Simulation summary

| Formula | Case | Theory | Remark | Result |
|---|---|---|---|---|
| F-43m GaAs with [Sn_As] = 1.4×10²¹ cm⁻³ (6.25% of As sites) | periodically repeated neutral dopants, lattice constants fixed at the undoped r2SCAN values, no SOC | TASK on r²SCAN geometries | not checked against measurements; the mass is rough, as the band is strongly mixed | band velocity at the Fermi surface normalized to the undoped band's (corrected for the dopant array's band folding) 1.02 |
| Pmc2₁ MgZnO2 with an Nb-for-Zn substitution level of 3.12% (6.6×10²⁰ cm⁻³) | ordered alloy, periodic dopants in charge state q = 0, undoped lattice parameters from r2SCAN, w/o SOC | LAK on r²SCAN geometries | not checked against measurements | band velocity at the Fermi surface normalized to the undoped band's (corrected for the dopant array's band folding) 0.98; retained spectral weight (unfolded band, Fermi surface) 97 %; relative Nb weight in the band's Fermi-surface states 1.3 %; projected weight of the undoped band on the atom to be replaced, at the Fermi surface 1.0 % |
| lanthanum-doped cubic SrTiO3 (space group Pm-3m), 12.5% Sr-site substitution, 2.1×10²¹ cm⁻³ | periodically repeated neutral dopants, lattice constants fixed at the undoped r2SCAN values, no SOC | LAK on r²SCAN geometries | not checked against measurements; forms that distort the whole host were lower | band velocity at the Fermi surface normalized to the undoped band's (corrected for the dopant array's band folding) 0.97; retained spectral weight (unfolded band, Fermi surface) 98 %; relative La weight in the band's Fermi-surface states 1.0 %; projected weight of the undoped band on the atom to be replaced, at the Fermi surface 0.1 % |
| Si-doped InN (P63mc, 1.39% of In sites substituted, 4.5×10²⁰ cm⁻³) | periodically repeated neutral dopants, lattice constants fixed at the undoped r2SCAN values, no SOC | LAK on r²SCAN geometries | not checked against measurements | band velocity at the Fermi surface normalized to the undoped band's (corrected for the dopant array's band folding) 0.99; retained spectral weight (unfolded band, Fermi surface) 98 %; relative Si weight in the band's Fermi-surface states 0.3 %; projected weight of the undoped band on the atom to be replaced, at the Fermi surface 0.6 % |
| zinc-blende SiC (3C, F-43m) with 3.12% Be substitution on the Si sublattice (1.5×10²¹ dopants/cm³) | periodically repeated neutral impurity with 3m point symmetry, at the pure host's r2SCAN lattice constants, SOC not included | TASK on r²SCAN geometries | not checked against measurements; another form is close in energy, and other methods may prefer it; its carriers are neither clearly free nor bound | band velocity relative to the undoped band's, corrected for the dopant array's band folding, valence band, at the level one hole per dopant would reach 0.95; percentage of spectral weight left in the unfolded valence band at the level reached if each dopant contributed one hole 80 %; Be site projection of the valence band at the Fermi level of one hole per dopant 4.1 %; undoped-host share of the valence band on the replaced atom at the Fermi level for one hole per dopant 0.8 % |
| Pb-doped InP (F-43m, 3.1×10²⁰ cm⁻³, 1.56% of In sites substituted) | regular array of uncharged dopant atoms, r2SCAN+rVV10-optimized cell of the undoped host, spin-orbit effects omitted | LAK on r²SCAN geometries | not checked against measurements | conduction-band velocity normalised to the undoped value, after correction for supercell folding, at the energy to which one electron per dopant would fill the band 0.99; spectral weight retained by the unfolded CB at the energy that one electron per dopant would fill it to 91 %; Pb-derived fraction of the conduction band (CB) at the nominal Fermi level for one electron per impurity 0.3 %; conduction-band character from the original atom on the dopant site before substitution, at the one-electron-per-dopant Fermi level 0.9 % |
| β-Ga2O3:V (C2/m, [V] = 6.3×10²⁰ cm⁻³, on 1.67% of Ga sites) | periodic neutral impurity centers, 6 O in the first coordination shell, pristine r2SCAN lattice vectors, non-SOC calculation | TASK on r²SCAN geometries | not checked against measurements | conduction-band velocity normalised to the undoped value, after correction for supercell folding, at the energy to which one electron per dopant would fill the band 0.98; spectral weight retained by the unfolded CB at the energy that one electron per dopant would fill it to 98 %; V-derived fraction of the conduction band (CB) at the nominal Fermi level for one electron per impurity 0.7 %; conduction-band character from the original atom on the dopant site before substitution, at the one-electron-per-dopant Fermi level 0.9 % |
| F-43m ZnTe with [N_Te] = 1.1×10²¹ cm⁻³ (6.25% of Te sites) | regular array of uncharged dopant atoms, r2SCAN+rVV10-optimized cell of the undoped host, spin-orbit effects omitted | HSE06 on r²SCAN geometries | not checked against measurements | band velocity at the Fermi surface normalized to the undoped band's (corrected for the dopant array's band folding) 0.94; retained spectral weight (unfolded band, Fermi surface) 81 %; relative N weight in the band's Fermi-surface states 1.0 %; projected weight of the undoped band on the atom to be replaced, at the Fermi surface 5.3 % |
| Al-doped GaN (P63mc, 1.39% of Ga sites substituted, 6.1×10²⁰ cm⁻³) | periodically repeated neutral dopants, lattice constants fixed at the undoped r2SCAN values, no SOC | TASK on r²SCAN geometries | not checked against measurements | conduction-band velocity normalised to the undoped value, after correction for supercell folding, at the energy to which one electron per dopant would fill the band 1; spectral weight retained by the unfolded CB at the energy that one electron per dopant would fill it to 100 %; Al-derived fraction of the conduction band (CB) at the nominal Fermi level for one electron per impurity 0.1 %; conduction-band character from the original atom on the dopant site before substitution, at the one-electron-per-dopant Fermi level 0.5 % |
| InSb:O (F-43m, N_O = 4.5×10²⁰ cm⁻³, 3.12% of Sb sites) | regular array of uncharged dopant atoms, r2SCAN+rVV10-optimized cell of the undoped host, spin-orbit effects omitted | HSE06 on r²SCAN geometries | not checked against measurements; its carriers are neither clearly free nor bound | conduction-band velocity normalised to the undoped value, after correction for supercell folding, at the energy to which one electron per dopant would fill the band 0.84; spectral weight retained by the unfolded CB at the energy that one electron per dopant would fill it to 69 %; O-derived fraction of the conduction band (CB) at the nominal Fermi level for one electron per impurity 1.0 %; conduction-band character from the original atom on the dopant site before substitution, at the one-electron-per-dopant Fermi level 1.5 % |
| Cl-doped cubic ZnS (F-43m) with 1.56% of the S sites substituted (4.0×10²⁰ cm⁻³) | periodically repeated neutral dopants, lattice constants fixed at the undoped r2SCAN values, no SOC | DFT-r2SCAN | not checked against measurements | band velocity at the Fermi surface normalized to the undoped band's (corrected for the dopant array's band folding) 0.98; retained spectral weight (unfolded band, Fermi surface) 94 %; relative Cl weight in the band's Fermi-surface states 1.7 %; projected weight of the undoped band on the atom to be replaced, at the Fermi surface 0.9 % |
| selenium-doped cubic BN (space group F-43m), 3.12% N-site substitution, 2.7×10²¹ cm⁻³ | periodically repeated neutral dopants, lattice constants fixed at the undoped r2SCAN values, no SOC | DFT-r2SCAN | not checked against measurements | band velocity at the Fermi surface normalized to the undoped band's (corrected for the dopant array's band folding) 0.98; retained spectral weight (unfolded band, Fermi surface) 85 %; relative Se weight in the band's Fermi-surface states 6.2 %; projected weight of the undoped band on the atom to be replaced, at the Fermi surface 1.2 % |